At the r2SCAN level, Ga6Pt3Sr [P21/m] shows a mean Sr Bader volume of 19.5 Å3, a mean Pt Bader volume of 25.0 Å3 and a mean Ga Bader volume of 16.1 Å3.